Simulation summary

crystal & system & method & remark & result \\
\hline
a-WO3 with 4.1 OH/nm² (W native oxide model) & reaction O-H* + Hf(NEtMe)4 → O-Hf(NEtMe)3* + HNEtMe (Hf(NEtMe)4 = tetrakis(ethylmethylamido)hafnium), in-plane cell area 1.46 nm², pressure of the gas 10 Pa & transition-state theory on optB88-vdW//r2SCAN+rVV10 & not checked against measurements; an upper limit; one patch of a glass that a learned potential made & Arrhenius activation energy for product desorption into the gas phase at 250 °C 0.89 eV; base-10 logarithm of the product desorption rate constant in s⁻¹ at 250 °C 10.5 \\
non-crystalline TiO2 with 4.1 surface OH groups per square nanometer & reaction [C6H6N]* + MoO2Cl2 → Cl* + [C6H6N]MoO2Cl at a full inhibitor layer of aniline (bound by aniline + OH* → C6H6N* + H2O; 2.7 per nm²), less one molecule per cell,, in-plane cell area 1.46 nm², pressure of the gas 10 Pa & transition-state theory on optB88-vdW//r2SCAN+rVV10 & not checked against measurements; one patch of a glass that a learned potential made; the separated products may be too high; with estimated vibrations & Arrhenius activation energy for product desorption into the gas phase at 400 °C 1.12 eV; base-10 logarithm of the product desorption rate constant in s⁻¹ at 400 °C 10.5 \\
methylated amorphous SiO2 (a model of SiOCH), with 2.8 Si-CH3 and 1.4 OH per nm² & reaction O-H* + Hf(MeCp)2Me2 → O-Hf(MeCp)2Me* + CH4 (Hf(MeCp)2Me2 = dimethylbis(methylcyclopentadienyl)hafnium), 1.45 nm² cell, gas at 10 Pa & transition-state theory on r2SCAN+rVV10 & not checked against measurements; one patch of a glass that a learned potential made; the slab may have a lower form & Arrhenius activation energy for product desorption into the gas phase at 250 °C 0.04 eV; log10 of the pre-exponential of the product desorption step in s⁻¹ at 250 °C 12.9; base-10 logarithm of the product desorption rate constant in s⁻¹ at 250 °C 12.4 \\
non-crystalline HfO2 with 6.7 surface OH groups per square nanometer & reaction [C4H10O3P]H* + Hf(NEtMe)4 → [C4H10O3P]Hf(NEtMe)3* + HNEtMe (Hf(NEtMe)4 = tetrakis(ethylmethylamido)hafnium) at a full inhibitor layer of butylphosphonic acid (bound by BuPO3H2 + OH* → PC4H10O3* + H2O; 3.3 per nm²), in-plane cell area 1.19 nm², pressure of the gas 10 Pa & transition-state theory on HSE06-D3(BJ)//r2SCAN+rVV10 & not checked against measurements; one patch of a glass that a learned potential made; with estimated vibrations & Arrhenius activation energy for product desorption into the gas phase at 250 °C 0.43 eV; base-10 logarithm of the product desorption rate constant in s⁻¹ at 250 °C 12.3 \\
m-ZrO2(-111) hydroxylated with 4.5 bridging OH nm⁻² & reaction [C4H9S]* + Hf(NMe2)4 → NMe2* + [C4H9S]Hf(NMe2)3 (Hf(NMe2)4 = tetrakis(dimethylamido)hafnium) at a full inhibitor layer of butanethiol (bound by BuSH + OH* → C4H9S* + H2O; 3.0 per nm²), in-plane cell area 1.33 nm², pressure of the gas 10 Pa & transition-state theory on optB88-vdW//r2SCAN+rVV10 & not checked against measurements; in the adsorbed product the ligand only bridges to the surface; with estimated vibrations & Arrhenius activation energy for product desorption into the gas phase at 250 °C 1.43 eV; base-10 logarithm of the product desorption rate constant in s⁻¹ at 250 °C 10.7 \\
amorphous MoO3 with an OH density of 4.1 nm⁻², as a model of native Mo oxide & reaction O-H* + HfI4 → O-HfI3* + HI, in-plane cell area 1.46 nm², pressure of the gas 10 Pa & transition-state theory on rev-vdW-DF2//r2SCAN+rVV10 & not checked against measurements; a structure isn't fully relaxed; one patch of a glass that a learned potential made & Arrhenius activation energy for product desorption into the gas phase at 250 °C 0.34 eV; base-10 logarithm of the product desorption rate constant in s⁻¹ at 250 °C 11.9 \\
Si0.5Ge0.5(100)-(2×1), with one H on each dimer atom & reaction Si-H* + HfCl4 → Si-Cl* + HfHCl3, 1.22 nm² cell, gas at 10 Pa & transition-state theory on optB88-vdW//r2SCAN+rVV10 & not checked against measurements; one random arrangement of the alloy & Arrhenius activation energy for product desorption into the gas phase at 250 °C 0.56 eV; base-10 logarithm of the product desorption rate constant in s⁻¹ at 250 °C 11.9 \\
amorphous Si3N4 with surface densities of 4.3 NH2 and 4.3 NH per nm² & reaction N-H* + MoOF4 → N-MoOF3* + HF at a full inhibitor layer of acetic acid (bound by AcOH + NH2* → C2H3O2* + NH3; 4.3 per nm²), in-plane cell area 1.16 nm², pressure of the gas 10 Pa & transition-state theory on rev-vdW-DF2//r2SCAN+rVV10 & not checked against measurements; its edge-sharing tetrahedra may be unusually reactive; one patch of a glass that a learned potential made; the slab has a lower form; with estimated vibrations & Arrhenius activation energy for product desorption into the gas phase at 400 °C 0.41 eV; base-10 logarithm of the product desorption rate constant in s⁻¹ at 400 °C 11.1 \\